formula & space group & theory & remark & incompressibility [GPa] \\
\hline
hexagonal Sc₆Te₂Zn & P-62m, hexagonal & PET-OMat-S (machine-learned potential) & - & 69 \\
ScIrO4 & P21/c & SevenNet-0 (machine-learned potential) & - & 149 \\
Hf2WSi2 & P4/mbm & PBEsol & - & 192 \\
orthorhombic ordered K₀.₅Rb₀.₅AgO₂ & Amm2, orthorhombic & r²SCAN & - & 33 \\
tetragonal CoMgNNi₂ & P4/mmm, tetragonal & SevenNet-0 (machine-learned potential) & - & 125 \\
Yb2Ni4AsP3 & Amm2 & PBEsol & doubtful: it relaxed to a cell whose proportions differ from the given one's by over 8% & 139 \\
monoclinic O₂SSc₆Zr₃ & C2/m, monoclinic & PBEsol & - & 90 \\
cubic Cu₅NiSe₈ & F-43m, cubic & PET-OMat-S (machine-learned potential) & - & 83 \\
orthorhombic Al₃Cu₃NbNi₃Ti₂ & Imm2, orthorhombic & PBEsol & - & 172 \\
tetragonal Au₅Ca₄In & P4/mmm, tetragonal & PBEsol & - & 62 \\
monoclinic Bi₆LaY₅ & C2/m, monoclinic & PET-OMAD-S (machine-learned potential) & - & 53 \\
Pt4NiAg & P4/mmm & MACE-MPA-0 (machine-learned potential) & - & 199 \\
monoclinic AgAlSr₂ & P2₁/m, monoclinic & PBEsol & - & 30 \\
orthorhombic N₂OTi₂ & Cmc2₁, orthorhombic & LDA & - & 92 \\
BaInP & P4/nmm & PET-OMAD-S (machine-learned potential) & - & 32 \\
tetragonal Pd₇Si₂Y & I4/mmm, tetragonal & SevenNet-l3i5 (machine-learned potential) & - & 152 \\
Hf8Co4Sn3Sb & Cm & PET-OMat-S (machine-learned potential) & - & 112 \\
monoclinic CMgNb₂ & Cm, monoclinic & HSE06 & - & 138 \\
monoclinic ordered ZnGeSb₀.₅As₁.₅ & C2, monoclinic & MACE-MPA-0 (machine-learned potential) & - & 59 \\
orthorhombic GaLa₂Rh₂ & Cmce, orthorhombic & PET-OMat-S (machine-learned potential) & - & 81 \\
trigonal AcO₆ScTe & P312, trigonal & PBEsol & - & 125 \\
Ta6Mo5Co & Immm & PBEsol & - & 245 \\
tetragonal BiIn₂LiSe₂ & I-4m2, tetragonal & PBEsol & - & 32 \\
tetragonal ScV₂ & I4/mmm, tetragonal & PBEsol & - & 115 \\